Calculated properties

Crystal, Symmetry, System, Functional, Remark, Result
Al3Os2, #139, "free-standing wire, 0.63 nm across and running along [100],, 7 atoms per unit cell, composition Al4Os3", r²SCAN, -, share of the bulk's bonds lost in the ideal cut (bonds of up to 3.2 Å) 41 %; share of undercoordinated atoms in the ideal cut 100 %
Au2Ca, #74, -, RPBE + Boltzmann transport, the same calculation in r2SCAN missed its lab check, phonon-limited resistivity at 373 K (along a) 15.0 μΩ cm; phonon-limited resistivity at 373 K (along b) 30.7 μΩ cm; phonon-limited resistivity at 373 K (along c) 18.5 μΩ cm; phonon-limited resistivity at 373 K (averaged over directions) 19.6 μΩ cm
transition state 3 for the OH⁻-mediated scission of the Si–Si bond in Si(SiH3)2(OH)–SiH3 (model cluster for Si) in water, -, "6 further explicit waters, etchant at 1 mol/L, associative path; at this point: H transfer", B3LYP-D4/C-PCM, -, Si-Si distance (bond to the leaving group) 3.986 Å; magnitude of the imaginary frequency 1033 cm-1
N on Si's site near the interface of HfO2 on Si(001), -, "1.8 Å into the Si from interface 1, the upper (001) face of Si against HfO2", TASK, one site in one model; one charge is only metastable; includes a wider rearrangement of the stack; the same calculation in HSE06 missed its lab check, transition level above valence band of Si (+1/0) -0.04 eV; transition level above valence band of Si (+1/-1) -0.75 eV; transition level above valence band of Si (0/-1) -1.46 eV; transition level above valence band of Si (-1/-3) 1.57 eV